| Crystal | Space group | System | Method | Remark | Result |
|---|---|---|---|---|---|
| VCu3 | #123 | - | r²SCAN | - | lattice constant a 2.506 Å; lattice constant c 7.553 Å; density 8.454 g/cm³; mean distance to the nearest neighbour 2.506 Å; shortest distance from Cu to another atom 2.506 Å |
| NaF2H | #166 | - | GGA-PBEsol | - | static dielectric constant 4 |
| TlInCdGeSe4 | #23 | - | B3LYP+SOC | - | computed smallest direct gap 1.183 eV |
| SnZrO3 | #99 | - | MACE-MPA-0+D3(BJ) (machine-learned potential) | without LO-TO splitting | highest zone-center phonon frequency 588 cm⁻¹ |
| Sr2Cu2O5 | #55 | +2.4% uniaxial deformation along [100] | r²SCAN | - | density of states within about 0.4 eV of the Fermi level 0.464 states/eV per atom; energy relative to the unstrained cell 2.973 meV/atom; uniaxial stress, positive in tension 3.244 GPa |
| BeHgZn2Se4 | #160 | - | GGA-PBEsol | - | hole mass (harmonic mean over directions) 0.181 m_e; shear modulus (Hill average) 25.10 GPa; Young's modulus (Hill average) 66.39 GPa; elastic constant C11 95.05 GPa; elastic constant C12 41.45 GPa |
| TaMoSi | #62 | - | GGA-PBEsol | - | density of states within about 0.4 eV of the Fermi level 0.665 states/eV per atom |
| Pb5SnZnTe7 | #160 | - | GFN1-xTB (tight binding) | - | volume 29 Å³ per atom |
| InGa5P2Sb4 | #156 | ε_biax = +1.5% in the (0001) plane | GGA-PBEsol | - | volume 27 Å³ per atom |
| Co5Ni3Cu2 | #38 | - | GGA-PBEsol | - | formation energy 0.1 eV per atom |
| Nb6AgAu3 | Amm2 | - | HSE | - | formation energy -0.1 eV per atom |
| Cs2LiMnH6 | #164 | - | r2SCAN+rVV10 | - | net magnetic moment 0.2 μB per atom |